DFT results

When Ba2Y2O5 in C2/m is calculated with r²SCAN, the density is 5.653 g/cc, the average nearest-neighbour interatomic distance is 2.348 Å, the unit-cell parameter a is 12.36 Å, the cell length b is 4.299 Å, the unit-cell parameter c is 7.084 Å and the lattice angle β of the conventional cell is 123.8 deg.
When Mg6SnO8 in Fm-3m is calculated with PBEsol+D3(BJ), the G_Hill is 102.9 GPa, the Young's modulus E in the Hill approximation is 248.7 GPa, the C11 is 252.2 GPa, the C12 is 86.82 GPa and the C44 is 119.2 GPa.
We ran PBEsol on Mg3W2N6 in I4/mmm and found that its DOS near EF (about ±0.4 eV) is 0.077 states/eV per atom.
When Ca2ClFAt2 in P-4m2 is calculated with r2SCAN+D3(BJ), the frequency of the highest optical mode at Γ in the computed cell is 296.6 1/cm.
We ran HISS on Cs2MnF5 in P4/mmm and found that its maximum local spin moment is 3.472 μ_B.
We ran HSE06 on KRbMg3GeP4 in P2 ([001] axis strained uniaxially by -1.2%) and found that its lowest zone-centre optic mode frequency (negative when imaginary) is 50.45 1/cm.
We ran PBEsol on Zr3AgZn2 in P4/mmm (remark: without LO-TO splitting) and found that its highest optical phonon frequency at Γ is 186 1/cm.
We ran SG4 on SrMgO2 in I41/amd and found that its theoretical E_gap is 3.2 eV.